DFT results

[r²SCAN] ruthenium [P6_3/mmc], ordered alloy with Si substituting for 1 of 16 Ru atoms, neutral Ru15Si supercell, space group P-6m2, uniaxial tension along [0001], all other stress components relaxed (remark: run without spin, though a magnetic state lies lower at the highest stress): transverse strain along [2-1-10] at 11.2% tensile strain = -2.2 %, transverse strain along [2-1-10] at 12.5% tensile strain = -2.4 %, transverse strain along [2-1-10] at 15% tensile strain = -2.9 %